First-principles data

According to DFT (PBE), Sb5AlP6 in Pm, No. 6 has a mean distance from the Sb site to its 4 nearest neighbours of 2.748 Å.
At the DFT (PBEsol) level, SbGaAs2 in Pm shows a mean distance from the Sb site to its 4 nearest neighbours of 2.833 Å.
At the DFT (PBEsol) level, Ga4Al4N7Sb in Cm shows a mean distance from the Sb site to its 4 nearest neighbours of 2.483 Å.
At the DFT (PBE) level, In4SbAlAs5P in Cm, No. 8 shows a mean distance from the Sb site to its 4 nearest neighbours of 2.816 Å.
According to DFT (r2SCAN), In2GaAl3Sb3As3 in Cm has a mean distance from the Sb site to its 4 nearest neighbours of 2.686 Å.
At the DFT-LDA level, ordered In0.5Al0.5Sb0.25As0.75 in Pm, No. 6 shows a mean distance from the Sb site to its 4 nearest neighbours of 2.661 Å.
According to DFT (PBE), InGaAlSb3 in Cm, No. 8 has a mean distance from the Sb site to its 4 nearest neighbours of 2.754 Å.
At the DFT (PBEsol) level, GaAl5Sb6 in Pm, No. 6 shows a mean distance from the Sb site to its 4 nearest neighbours of 2.668 Å.